Crystal  Symmetry  System  lab value  Theory  Remark  Result
HgZn<sub>4</sub>SSe<sub>4</sub>  #160  -  -  MACE-MPA-0 (machine-learned potential)  -  cell volume per atom 24.3 Å3/atom
TiPt2Ge3  Pm  on the lattice of HfPt2Ge3  -  HSE03  -  N(E) within ~0.2 eV of E<sub>F</sub> 0.503 states/eV per atom
TiVN<sub>2</sub>  #12  -  -  HSE  doubtful: a missing or small moment may come from starting with too little spin, or none  N(E) within ~0.4 eV of E<sub>F</sub> 0.395 states/eV per atom
ScGaAl<sub>2</sub>N<sub>4</sub>  #25  -  -  GGA-PBEsol  -  frequency of the lowest Γ-point optical mode (negative values denote imaginary frequencies) 149.3 1/cm; mean high-frequency relative permittivity 5.663; n<sub>∞</sub> (orientational average) 2.380
Hf<sub>4</sub>CN<sub>3</sub>  #139  -  -  r2SCAN+rVV10+SOC  -  cell volume per atom 11.7 Å3/atom
w-boron nitride  -  -  bulk modulus 400 GPa (wurtzite, 300 K)  PET-OMAD-S (machine-learned potential)  -  bulk modulus 365 GPa
TiGeP2O  Cc  -  -  HSE  -  calculated direct band gap 1.575 eV
Au<sub>2</sub>CaSiS<sub>4</sub>  #31  -  -  HSE  -  calculated band gap E<sub>g</sub> 2.83 eV